Computed values

formula & space group & functional & remark & ΔH$_{f}$ [eV atom⁻¹] \\
\hline
Cd$_{3}$HgS$_{3}$Te & P3m1, no. 156 & DFT (PBEsol) & - & -0.43 \\
Cs2ZnSnTe4 & I-42m & DFT (r2SCAN) & - & -0.80 \\
AgInSnTi & Pmmm, no. 47 & DFT (PBEsol) & - & -0.16 \\
Li3VO4 & P-43m & LAK & - & -2.60 \\
AuGeSr$_{2}$ & Amm2, no. 38 & DFT (PBEsol) & - & -0.62 \\
SnPb3S8 & R-3 & rev-vdW-DF2 & doubtful: it includes the strain energy of another functional's geometry & -0.40 \\
LuAlO3 & Imma & LAK & doubtful: it includes the strain energy of another functional's geometry & -3.58 \\
AlIn$_{3}$N$_{5}$Sc & R3m, no. 160 & DFT (PBEsol) & - & -0.55 \\
CdPb$_{2}$SnTe$_{4}$ & P2/m, no. 10 & WC & doubtful: it includes the strain energy of another functional's geometry & -0.30 \\
Ag4CuAu3Sb4 & I-42m & MACE-MPA-0 (machine-learned potential) & - & 0.02 \\
MoO$_{6}$Ta$_{3}$ & R3, no. 146 & DFT (r2SCAN) & - & -2.17 \\
AsCu$_{2}$PSi$_{2}$Ta$_{2}$ & P4mm, no. 99 & LAK & - & -0.27 \\
La2AsTe & R3m & SCAN+rVV10 & - & -1.77 \\
Ca$_{4}$ClF$_{7}$ & Pm, no. 6 & BLYP+D3 & - & -4.05 \\
As$_{2}$CsF$_{8}$Rb & C2, no. 5 & DFT (LDA) & - & -2.51 \\
AlBTe$_{4}$Zn & I-4, no. 82 & SevenNet-0 (machine-learned potential) & - & -0.19 \\